Q: What does G₀W₀@r2SCAN give for monoclinic GeO6Si2 (C2) (gap: G0W0, wavelength: 589, thickness: 500)?
A: The calculated band gap by G0W0 to which the spectrum is moved is 7.95 eV.